Compound  Space group  System  Method  Result
4H-SiC  P63mc  interstitial Ta, 4H polytype, charge +2, spin 1/2, about Cs symmetry  PBEsol on HSE06 geometries  net spin on all the C atoms 0.42 electrons; net spin on all the Si atoms 0.27 electrons; net spin on all the Ta atoms 0.32 electrons
monoclinic ZrO₂  P2₁/c  nearest-neighbor C_{O}–Cl_{O} pair, net charge -2, electron spin 1/2, host O sites with 4 bonds to Zr averaging 2.21 Å and 3 averaging 2.09 Å, symmetry close to C1  HSE06 hybrid DFT  net spin on all the C atoms 0.00 electrons; net spin on all the Cl atoms 0.01 electrons; net spin on all the O atoms 0.28 electrons; net spin on all the Zr atoms 0.70 electrons